{"formula": "YAsSe", "sg": "Pnma, #62", "case": "n-type carriers", "xc": "r²SCAN + spin-orbit coupling", "remark": "The undoped crystal's own electrons and holes change the coefficient by 10 μV/K or more up to 10¹⁹ per cm³ at 300 K, up to 10¹⁹ at 600 K and up to 10²⁰ at 900 K, and the second set's often at heavier doping and lower temperature too. Those values hang on the gap, and on giving electrons and holes the same relaxation time. r2SCAN usually makes a gap too narrow. HSE06 gives these bands a gap of 0.10 eV", "Seebeck coefficient at 600 K (doping 1e+18 per cm³) [μV/K]": -103, "Seebeck coefficient at 600 K (doping 1e+19 per cm³) [μV/K]": -147, "Seebeck coefficient at 600 K (doping 1e+20 per cm³) [μV/K]": -136, "Seebeck coefficient at 600 K (doping 1e+21 per cm³) [μV/K]": -38}
{"formula": "indium aluminum nitride (In2AlN3)", "sg": "Cmc2_1, #36", "case": "absolute temperature 600 K", "xc": "r²SCAN", "lattice thermal conductivity (a) [W/(m K)]": 18, "lattice thermal conductivity (b) [W/(m K)]": 20, "lattice thermal conductivity (c) [W/(m K)]": 21}
{"formula": "Ba3Pb2(BO3)3Br", "sg": "C2221", "xc": "r²SCAN", "remark": "signs depend on the cell's orientation", "electrons' part of the Pockels coefficient (r52) [pm/V]": -0.35, "electrons' part of the Pockels coefficient (r41) [pm/V]": -0.35, "electrons' part of the Pockels coefficient (r63) [pm/V]": -0.35}
{"formula": "Rh2GeAs", "sg": "Pmc2_1, #26", "xc": "r²SCAN", "plasma energy [eV]": 3.6, "root mean square Fermi speed [×10⁶ m/s]": 0.69, "coupling weighted logarithmic mean phonon energy [meV]": 16, "coupling weighted root mean square phonon energy [meV]": 18, "lambda times mean square phonon energy [meV²]": 81, "phonon energy below which half of lambda lies [meV]": 14}